Simulation summary

Crystal	System	Theory	Ge-Sn distance at the transition state (a bond that the reaction forms) [Å]	H-Ge distance at the transition state (a bond that the reaction forms) [Å]	Ge-H distance at the transition state (a bond that the reaction breaks) [Å]	Lower bound on the transition state's imaginary frequency [cm-1]
clean Ge(001)-(2×1)	reaction GeH4(g) → GeH3* + H* (dissociative adsorption; GeH3 goes to the Sn atom and H to the Ge atom) at neighbouring atoms of two dimers in one row (bare Ge and bare Sn), 2.56 nm² cell	r2SCAN+rVV10	3.10	1.74	1.83	326